a parallel bilayer of CdI2-type ZnBr2 on ZrSe2 sliding from AbC AbC to AbC BcA stacking, sites lettered from the bottom, anions in capitals, strained to a common lattice | rev-vdW-DF2 (remark: not checked against measurements; sensitive to the choice of valence shells) | AbC AbC-stacked interlayer binding energy: 16.31 meV Å⁻² | sliding barrier out of AbC AbC stacking: 20.37 meV per unit cell | interlayer sliding barrier per area (AbC AbC start): 1.665 meV Å⁻² | sliding barrier relative to AbC BcA stacking: 6.78 meV per unit cell | peak interlayer shear stress (AbC AbC start): 333 MPa
3L GaSe (stacking sequence AbbA CaaC AccA, from the bottom), stacking order: bottom → top, anions: uppercase | rev-vdW-DF2 (remark: not checked against measurements; sensitive to the choice of valence shells) | binding energy per pair of adjacent layers: 15.55 meV Å⁻²